According to LDA on r2SCAN+rVV10 geometries, (001)-oriented polar orthorhombic Hf0.5Zr0.5O2 (space group Pca2_1) between short-circuited (110)-oriented tungsten electrodes (8 cation planes thick, ordered alloy, bcc W strained to fit the film, abrupt single-domain model, polarization counted from cubic fluorite, with 1 O added for each outermost cation at its top interface, polarized toward the top interface) (remark: not checked against measurements; includes any change in the interface's reconstruction) has an energy relative to the stoichiometric interface (O2 reference at 0 K, uncorrected) of -4.35 eV per O added.
According to LDA on r2SCAN+rVV10 geometries, the Al(111)/w-Al0.67Sc0.33N(0001)/Al(111) capacitor in short circuit (8 cation planes thick, ordered alloy with zigzag chains of the rarer cation, fcc Al strained to fit the film, abrupt single-domain model, with 1/3 O added for each outermost cation at its top interface, polarized away from the top interface) (remark: not checked against measurements; an electrode reconstructed; an electrode reconstructed in the reference capacitor; includes any change in the interface's reconstruction) has an energy relative to the stoichiometric interface (O2 reference at 0 K, uncorrected) of -4.69 eV per O added.
At the RPBE on r2SCAN+rVV10 geometries level, a shorted metal-ferroelectric-metal structure of Pca2_1 Hf0.5Zr0.5O2(001) with Ti-terminated TiN(111) as top and bottom electrodes (thickness 8 cation planes, ordered alloy, NaCl-type TiN strained to the film, abrupt single-domain model, cubic fluorite as the polarization reference, top interface with 1/2 additional O per outermost cation, polarization down (away from the top)) (remark: not checked against measurements; the film became distorted at an interface; the reference film became distorted at an interface; includes any change in the interface's reconstruction) shows an energy relative to the stoichiometric interface (O2 reference at 0 K, uncorrected) of -4.79 eV per O added.